{"formula": "VAs2O7", "sg": "P2_1", "xc": "r2SCAN+U and HSE06", "remark": "signs depend on the cell's orientation", "piezoelectric stress constant (e34) [C/m2]": -0.38, "piezoelectric stress constant (e36) [C/m2]": -0.05}
{"formula": "CuMn2P3O12", "sg": "P-1", "xc": "r2SCAN+U", "rms atomic displacement of copper per Cartesian direction at 298 K [Å]": 0.094, "rms atomic displacement of manganese per Cartesian direction at 298 K [Å]": 0.073, "rms atomic displacement of phosphorus per Cartesian direction at 298 K [Å]": 0.071, "rms atomic displacement of oxygen per Cartesian direction at 298 K [Å]": 0.105}
{"formula": "Bi3O2S3", "sg": "I4/mmm", "xc": "HSE06 + SOC", "undoped conductivity σ divided by scattering time τ at 300 K [×10¹⁸ per Ω m s]": 0.0062, "undoped conductivity σ divided by scattering time τ at 600 K [×10¹⁸ per Ω m s]": 0.46, "undoped conductivity σ divided by scattering time τ at 900 K [×10¹⁸ per Ω m s]": 2.3}
{"formula": "YVO2(SeO3)2", "sg": "Aem2", "case": "holes", "xc": "r2SCAN + SOC", "thermoelectric power at 600 K and a carrier density of 1e+18 cm⁻³ [μV K⁻¹]": 655, "thermoelectric power at 600 K and a carrier density of 1e+19 cm⁻³ [μV K⁻¹]": 457, "thermoelectric power at 600 K and a carrier density of 1e+20 cm⁻³ [μV K⁻¹]": 258, "thermoelectric power at 600 K and a carrier density of 1e+21 cm⁻³ [μV K⁻¹]": 72}